r2SCAN meta-GGA predicts that the 24 In atoms in low-density a-InGaZnO$_4$ model with ρ = 4.75 g·cm⁻³ (defect-free, quenched sample 4) (remark: such values missed their lab check, which had only other elements; a learned potential made the glass) has an avg. ¹¹⁵In QCC magnitude (C_Q, all sites) of 231 MHz, an average absolute ¹¹⁵In NQCC (C_Q) across the 4 sites bonded to 4 O atoms of 258 MHz and an average absolute ¹¹⁵In NQCC (C_Q) across the 19 sites bonded to 5 O atoms of 230 MHz.
r2SCAN meta-GGA predicts that the 28 In atoms in amorphous In-Ga-Zn oxide (In:Ga:Zn = 2:2:1) (defect-free, quenched sample 6) (remark: such values missed their lab check, which had only other elements; a learned potential made the glass) has an avg. ¹¹⁵In QCC magnitude (C_Q, all sites) of 218 MHz, an average absolute ¹¹⁵In NQCC (C_Q) across the 18 sites bonded to 5 O atoms of 211 MHz and an average absolute ¹¹⁵In NQCC (C_Q) across the 9 sites bonded to 6 O atoms of 232 MHz.